Computed values

Compound & Space group & System & Functional & Remark & Result \\
\hline
Sb & Im-3m & - & PBE+D3(BJ) & doubtful & mean Fermi velocity ⟨v_F⟩ 14.60 10⁵ m/s; energy relative to the Pm-3m phase 117.3 meV per atom \\
Zr3Zn & Pmm2 & - & revTPSS & doubtful & mean Fermi velocity ⟨v_F⟩ 2.312 10⁵ m/s \\
indium (In) & I4_1/amd & - & rev-vdW-DF2 & doubtful & mean Fermi velocity ⟨v_F⟩ 12.08 10⁵ m/s \\
AgAl3 & R-3m & with the lattice vectors of NiAl3 & GGA-PBEsol & - & mean Fermi velocity ⟨v_F⟩ 9.134 10⁵ m/s \\
RuSi2 & P6/mmm & - & GGA-PBE & doubtful & mean Fermi velocity ⟨v_F⟩ 5.109 10⁵ m/s \\
TiMoN2 & P-3m1 & biaxially strained by +0.5% in the (0001) plane & r²SCAN & - & mean Fermi velocity ⟨v_F⟩ 3.474 10⁵ m/s; energy difference ΔE with respect to the unstrained lattice 0.820 meV per atom; average in-plane normal stress (+ tensile, − compressive) 3.130 GPa \\
TlAlAs2 & P4/mmm & at p = 4.5 GPa & revPBE & - & mean Fermi velocity ⟨v_F⟩ 8.676 10⁵ m/s \\
NaSn3 & Pm-3m & +2.4% uniaxial deformation along [001] & GGA-PBE & doubtful & mean Fermi velocity ⟨v_F⟩ 6.962 10⁵ m/s \\
InGaAsBi & P3m1 & - & r²SCAN & - & mean Fermi velocity ⟨v_F⟩ 3.450 10⁵ m/s \\
MnRh2Ti & Fm-3m & - & vdW-DF-C09 & doubtful & mean Fermi velocity ⟨v_F⟩ 3.619 10⁵ m/s \\
PdGe & Pmma & - & PBEsol+SOC & doubtful & mean Fermi velocity ⟨v_F⟩ 6.299 10⁵ m/s \\
delafossite PtCoO2 & - & - & revPBE & - & mean Fermi velocity ⟨v_F⟩ 5.808 10⁵ m/s \\
Mn2FeCo & Pmmm & under biaxial strain of +1.5% in the (001) plane, other dimensions fixed & DFT-LDA & - & mean Fermi velocity ⟨v_F⟩ 2.135 10⁵ m/s; spin polarisation in the vicinity of the Fermi level 35.87 %; maximum spin magnetic moment on a single atom 2.221 μB; energy difference ΔE with respect to the unstrained lattice 8.164 meV per atom; average in-plane normal stress (+ tensile, − compressive) 8.240 GPa \\
CuAl3 & R-3m & +0.5% biaxial strain in the (11-20) plane & GGA-PBEsol & doubtful & mean Fermi velocity ⟨v_F⟩ 10.23 10⁵ m/s \\
CsCl-type MgPd & Pm-3m & +3% [001] uniaxial strain, lateral dimensions fixed & GGA-PBEsol & doubtful & mean Fermi velocity ⟨v_F⟩ 6.227 10⁵ m/s; energy difference ΔE with respect to the unstrained lattice 2.954 meV per atom \\
GaAlNAs & P3m1 & biaxially strained by -1.6% in the (0001) plane & GGA-PBEsol & doubtful & mean Fermi velocity ⟨v_F⟩ 4.425 10⁵ m/s \\
CuSb2Au & Cmmm & - & DFT-LDA & doubtful & mean Fermi velocity ⟨v_F⟩ 11.78 10⁵ m/s \\
NiTi2 & Fm-3m & - & r²SCAN & doubtful & mean Fermi velocity ⟨v_F⟩ 2.078 10⁵ m/s \\
PtNiCu2 & R-3m & - & GGA-PBEsol & - & mean Fermi velocity ⟨v_F⟩ 4.320 10⁵ m/s; directionally averaged bare plasma frequency 5.879 eV; bare in-plane plasma frequency ω_p,ab 6.518 eV; Drude plasma energy ħω_p along the c axis 4.327 eV; orientationally averaged ρλ figure of merit 8.122 10⁻¹⁶ Ω m²; bulk resistivity × MFP, basal plane 6.719 10⁻¹⁶ Ω m² \\
L11 NiCu & - & biaxially strained by -1% in the (0001) plane & DFT-LDA & - & mean Fermi velocity ⟨v_F⟩ 3.696 10⁵ m/s; maximum spin magnetic moment on a single atom 0.000 μB \\
PtZn & P63/mmc & - & GGA-PBE & - & mean Fermi velocity ⟨v_F⟩ 5.726 10⁵ m/s \\
face-centered cubic zinc & - & - & revPBE & doubtful & mean Fermi velocity ⟨v_F⟩ 14.39 10⁵ m/s \\
YbSi & Cmcm & +0.8% uniaxial deformation along [100] & WC & - & mean Fermi velocity ⟨v_F⟩ 0.694 10⁵ m/s \\
AuGaSe2 & P3m1 & - & SCAN & doubtful & mean Fermi velocity ⟨v_F⟩ 3.121 10⁵ m/s \\
D022 VAl3 & I4/mmm & - & GGA-PBEsol & - & mean Fermi velocity ⟨v_F⟩ 2.222 10⁵ m/s \\
L12 LaPd3 & Pm-3m & - & DFT-LDA & - & mean Fermi velocity ⟨v_F⟩ 7.461 10⁵ m/s \\
Ga3Te & Fm-3m & - & PW91 & doubtful & mean Fermi velocity ⟨v_F⟩ 8.243 10⁵ m/s \\
palladium antimonide (PdSb) & P6_3/mmc & starting prototype: wurtzite & r²SCAN & doubtful & mean Fermi velocity ⟨v_F⟩ 6.736 10⁵ m/s \\
MoSiC2 & P3m1 & under biaxial strain of +3% in the (10-10) plane, other dimensions fixed & r²SCAN & - & mean Fermi velocity ⟨v_F⟩ 3.506 10⁵ m/s; energy difference ΔE with respect to the unstrained lattice 33.34 meV per atom; average in-plane normal stress (+ tensile, − compressive) 14.30 GPa \\
AgTl & P4/mmm & on the lattice of AgCd & GGA-PBE & doubtful & mean Fermi velocity ⟨v_F⟩ 12.56 10⁵ m/s \\
Ge3C & P3m1 & - & GGA-PBEsol & doubtful & mean Fermi velocity ⟨v_F⟩ 4.590 10⁵ m/s \\
ordered MnS0.5Te0.5 & P-6m2 & - & DFT-LDA & - & mean Fermi velocity ⟨v_F⟩ 2.965 10⁵ m/s; maximum spin magnetic moment on a single atom 3.761 μB \\